ordered NaBa0.5Sr0.5As (P-4m2, #115) by r²SCAN => calculated smallest valence-to-conduction band gap at the same k-point 1.547 eV
CaYIr4 intermetallic (F-43m, #216), +3% (001) biaxial strain by PET-OMat-S (machine-learned potential) => softest optical mode frequency at q = 0 (negative if unstable) 39.51 cm⁻¹
δ-WN (P-6m2) by optB86b-vdW => density of states N(E) averaged over approximately EF ± 0.2 eV 0.510 states/eV per atom, ⟨vF⟩ 7.139 10⁵ m/s
STe (P1, #1), -1% (001) biaxial strain by r²SCAN (remark: doubtful: it relaxed to a cell whose proportions differ from the given one's by over 8%) => εs 12.5
ordered Mg0.25Cd0.25Zn0.5S (I-4, #82) by GGA-PBEsol => εs 8.6
CNVW (Pm, #6) by GGA-PBEsol => softest optical mode frequency at q = 0 (negative if unstable) 192.6 cm⁻¹
LaNi3Zn2 intermetallic (P6/mmm, #191) by SevenNet-0 (machine-learned potential) => volume 15.6 Å³/atom
C4NbSiTa2 (P3m1, #156) by HSE (remark: without LO-TO splitting) => ω_max(Γ) 732 cm⁻¹
SrAl2P2 (strontium aluminum phosphide) (R-3m, #166), cell parameters taken from SrIn2P2 by GGA-PBEsol (remark: without LO-TO splitting) => ω_max(Γ) 381 cm⁻¹
ordered AuBr0.5I0.5 (P-421m, #113) by rVV10 => volume 30.5 Å³/atom
NbVAu2 intermetallic (P4/mmm, #123), -0.75% (110) biaxial strain by HSE => density of states N(E) averaged over approximately EF ± 0.2 eV 0.604 states/eV per atom, ⟨vF⟩ 4.734 10⁵ m/s, energy relative to the unstrained structure -0.237 meV per atom, avg. in-plane stress (+ = tension) -1.086 GPa
Cs2AuAs (Cmcm), -0.75% biaxial strain in the (001) plane by GGA-PBEsol => softest optical mode frequency at q = 0 (negative if unstable) 32.22 cm⁻¹
SrMgZnGa2 intermetallic (I-4m2, #119), pressure: 2 GPa by HISS => volume 21.4 Å³/atom
ordered In0.75Al0.25As0.25Sb0.75 (P3m1, #156) by PET-OMAD-S (machine-learned potential) (remark: without LO-TO splitting) => ω_max(Γ) 301 cm⁻¹
PbCdSnS3 (lead cadmium tin sulfide) (P3m1, #156) by GGA-PBEsol => E_form -0.51 eV per atom
GePt3Si4 (R3, #146) by MACE-MPA-0 (machine-learned potential) => softest optical mode frequency at q = 0 (negative if unstable) 33.44 cm⁻¹